Calculated properties

- monoclinic HfO2, complex formed by indium replacing hafnium and an oxygen-site vacancy, charge +2, spin 1/2, on the O site with 3 Hf at a mean 2.08 Å, about C1 symmetry, nucleus: Hf with 7 O at 2.03 to 2.23 Å, 2.19 Å from the atom with the most spin: DD-PBE0 on HSE06 geometries (remark: the isotropic part lacks core polarization) isotropic hyperfine coupling constant of ¹⁷⁷Hf -13.1 MHz, axial hyperfine constant b of hafnium-177 with A∥ = a + 2b 0.32 MHz